DFT results

Within r2SCAN+rVV10, PH3 adsorbed on bare Cu(100) (coverage 0.99 per nm², intact) is found to have a shortest bond from adsorbate P to surface Cu of 2.22 Å and a largest Δd(P-H) on adsorption of -0.005 Å.